Computed values

wurtzite boron phosphide, +2.4% biaxial strain in the (11-20) plane
functional: DFT-PBEsol
electron effective mass: 0.35 m_e
lab value: unstrained BP (zincblende, F-43m): electron mass 0.67 m_e (300 K)

HfSiC2 (space group P-4m2), -3% uniaxial strain along [100]
functional: DFT-PBE
energy relative to the unstrained cell: 10.63 meV/atom
uniaxial stress, positive in tension: -8.435 GPa

MgHgSe2 (space group R3m)
functional: PET-OMAD-S (machine-learned potential)
volume: 27.4 Å³/atom

Pt1 Rh1 Ru2 (space group P4mm)
functional: DFT-r2SCAN
calculated band gap: 0.00 eV